First-principles data

Sc2BiAlO6 [R3], +2.25% shear strain between [11-20] and [0001]
functional: DFT (PBE)
remark: doubtful: the result may have an error that comes from the set-up or the analysis
hole effective mass (harmonic mean over directions): 3.661 m_0

ordered Hf0.25Zr0.75Si [Pmmm]
functional: DFT (PBEsol)
enthalpy of formation: -0.62 eV atom⁻¹

Fe3NiP [Pm-3m]
functional: PET-OMat-S (machine-learned potential)
mean atomic volume: 14.1 Å^3/atom

simple cubic elemental antimony, at 2 GPa
functional: DFT (PBE)
⟨v_F⟩: 16.20 10⁵ m/s